| compound | functional | colour CIELAB (L*) | colour CIELAB (a*) | colour CIELAB (b*) | colour CIELAB (C*) |
|---|---|---|---|---|---|
| τ-boride Hf₂Ni₂₁B₆ | r2SCAN meta-GGA | 78 | 0.00 | 3 | 3 |